Simulation summary

- Ba3InRu2O9 (space group P-3m1, no. 164): r²SCAN magnetic moment 0.00 μB per atom
- CaHf2Pd9 (space group P4/mmm): r²SCAN resistivity times mean free path along worst axis 28.4 ×10⁻¹⁶ Ω m²
- PtCu4Au4 (space group I4/mmm, no. 139): r²SCAN absorption of a small sphere in water (400 to 700 nm) 23 μm²/μm³, absorption of a small sphere in water (700 to 1350 nm) 3.6 μm²/μm³
- C10H22Cl2N2O4 (space group P-1): r2SCAN+rVV10 mean Bader basin volume (C) 7.6 Å³, mean Bader basin volume (H) 5.7 Å³, mean Bader basin volume (O) 16.7 Å³, mean Bader basin volume (N) 13.2 Å³, mean Bader basin volume (Cl) 32.4 Å³
- La6Ag5 (space group Immm, no. 71): r²SCAN (remark: metallic, and in good metals electrons carry most of the heat) bulk over shear modulus 3.41, longitudinal sound speed 2.73 km/s, transverse sound speed 1.25 km/s, mean sound speed 1.41 km/s, Debye temperature 136 K, minimum lattice thermal conductivity 0.31 W/(m K)
- CaPd2Ge (space group Cmcm, no. 63): r²SCAN mean Bader charge (Ca) 1.40 e, mean Bader charge (Pd) -0.69 e, mean Bader charge (Ge) -0.02 e
- 1T'-tantalum(IV) telluride: r2SCAN+rVV10 mean Bader basin volume (Ta) 15.8 Å³, mean Bader basin volume (Te) 32.2 Å³
- Zr2Cu4As5 (space group I4/mmm, no. 139): r²SCAN permittivity at 633 nm (ε1) -2.1, permittivity at 633 nm (ε2) 21
- MgNi4Ga3 (space group R-3m): r²SCAN elastic constant (C11) 261 GPa, elastic constant (C12) 112 GPa, elastic constant (C13) 86.3 GPa, elastic constant (C33) 251 GPa, elastic constant (C44) 45.2 GPa, elastic constant (C14) -29.2 GPa
- RbMoF6 (space group Immm, no. 71): HSE calculated least direct gap 2.23 eV
- Ti2MnGa (space group P4/mmm): r²SCAN site moments (Ti) -0.85 μB, site moments (Mn) 3.56 μB
- C14H6Br2S4 (space group P2_1/c, no. 14): r2SCAN+rVV10 shifted to the HSE06 gap refractive index at 589 nm (at 15° from a) 1.79, refractive index at 589 nm (along b) 2.25, refractive index at 589 nm (at 19° from c) 3.48